Calculated properties

- ZnCd3S2Te2 (space group P3m1), under 6 GPa pressure: LAK computed band-gap energy 0.9 eV
- BeCaBaN2 (space group Cmcm): MVS (remark: doubtful) me* 0.89 m_e
- Ni2Nb (space group Immm), biaxially strained by +3.6% in the (001) plane: DFT-PBEsol volume per atom 13 Å3/atom
- ZnAuCsSe2 (space group Cmme), [001]–[100] shear strain: +1.12%: DFT-r2SCAN ε(0) 10
- Cd2CuTi2Zr (space group I4/mmm), using the ZrTi2CuIn2 cell parameters: DFT-HSE06 electronic density of states near the Fermi level (within about 0.4 eV) 0.515 states/eV per atom, spin polarization near the Fermi level 11.41 %, largest atomic spin magnetic moment 1.429 μ_B
- AlGa2As3 (space group Pmm2): PET-OMAD-S (machine-learned potential) ΔHf -0.3 eV/atom
- PdAgNi2Ti8 (space group I4/mmm): BEEF-vdW ΔHf -0.3 eV/atom
- Ti2HfC3 (space group P3m1): DFT-r2SCAN ΔHf -0.8 eV/atom
- Si7C (space group I-42m): PET-OMat-S (machine-learned potential) volume per atom 17 Å3/atom
- AuPdLaCa (space group F-43m): MACE-MPA-0 (machine-learned potential) polycrystalline longitudinal sound velocity 3.181 km/s, polycrystalline transverse sound velocity 1.526 km/s, θD^el 175.1 K
- Cs2PdH6 (space group Fm-3m), at 3 GPa: TASK computed band-gap energy 4.6 eV
- GeSi2 (space group Imma), uniaxial [010] strain of -0.5%: DFT-r2SCAN lowest optical phonon frequency at Γ (imaginary shown as negative) 109.7 cm⁻¹, mean phonon thermal conductivity κph at a temperature of 300 K 59.41 W/mK, mean κ_lat of the monoisotopic crystal at room temperature 67.11 W/mK
- Co3Ta8Si (space group P422): DFT-PBEsol volume per atom 15 Å3/atom
- Zn2CdS2Se (space group Cmc21): DFT-PBEsol ΔHf -0.7 eV/atom
- Y4O4I3Br (space group Cm): r2SCAN+D3(BJ) (remark: doubtful) hole conductivity effective mass (directional harmonic mean) 0.943 m_e
- PbIrScMg (space group F-43m): DFT-PBEsol elastic tensor component C11 104.1 GPa, elastic tensor component C12 114.8 GPa, elastic tensor component C44 53.88 GPa